According to GGA-PBEsol, Zr$_3$Pd [Pm$\bar{3}$n] has a formation energy per atom of -0.33 eV atom⁻¹.
At the PET-OMat-S (machine-learned potential) level, ZnCd5S2Te4 [P3m1] shows a formation energy per atom of -0.49 eV atom⁻¹.
According to GGA-PBEsol, Zn2Pd6B [Fm-3m] has a formation energy per atom of -0.40 eV atom⁻¹.
At the rev-vdW-DF2 level, Sc$_4$SeS$_2$ [R$\bar{3}$m] shows a formation energy per atom of -1.66 eV atom⁻¹.
According to r2SCAN meta-GGA, Hf3Cr2C2N3 [R3m] (remark: doubtful: it includes the strain energy of another functional's geometry) has a formation energy per atom of -1.14 eV atom⁻¹.
At the GGA-PBEsol level, SrHOBr [P6$_3$mc] shows a formation energy per atom of -2.12 eV atom⁻¹.
At the optB88-vdW level, Pt3S5Se [R3] (remark: doubtful: it includes the strain energy of another functional's geometry) shows a formation energy per atom of -0.53 eV atom⁻¹.
At the GGA-PBEsol level, AgAuGa$_2$S$_4$ [P222$_1$] shows a formation energy per atom of -0.45 eV atom⁻¹.
At the rMS-RPBEl level, Ta5BSn3 [P63/mcm] (remark: doubtful: it includes the strain energy of another functional's geometry) shows a formation energy per atom of -0.14 eV atom⁻¹.
According to SevenNet-0 (machine-learned potential), LaPd4Zn [Cmmm] has a formation energy per atom of -0.70 eV atom⁻¹.
At the BLYP level, Ni4AgAl3 [P4/mmm] (remark: doubtful: it includes the strain energy of another functional's geometry) shows a formation energy per atom of -0.41 eV atom⁻¹.
At the WC level, tungsten digermanide (WGe$_2$) [I4/mmm] shows a formation energy per atom of -0.02 eV atom⁻¹.
According to DFT-LDA, Zr$_4$AuCu [I422] (remark: doubtful: it includes the strain energy of another functional's geometry) has a formation energy per atom of -0.26 eV atom⁻¹.
At the r²SCAN-L level, CdZn7Te8 [P3m1] (remark: doubtful: it includes the strain energy of another functional's geometry) shows a formation energy per atom of -0.52 eV atom⁻¹.
According to AM05, TiPd [P4/nmm] (remark: doubtful: it includes the strain energy of another functional's geometry) has a formation energy per atom of -0.53 eV atom⁻¹.
According to MACE-MPA-0 (machine-learned potential), Mg$_2$Ru$_3$O$_8$ [C2/m] has a formation energy per atom of -1.58 eV atom⁻¹.